Computed values

## second transition state in the aqueous cleavage of the In-N bond of InCl2(H2O)-NHIn(OH)2(H2O) (a cluster model of InN) by H2O2 (keeping its O-O bond), 3 further explicit waters, etchant at 1 mol/L, a path on which the metal first binds the new group; at this point: In-N breaks and 2 H transfers
ωB97M-V/SMD//B3LYP-D4 results
Wiberg bond order (WBO) of the indium–nitrogen bond to the leaving group: 0.12
IAO charge on the central In atom: 1.29 e
leaving N atom charge (IAO): -1.02 e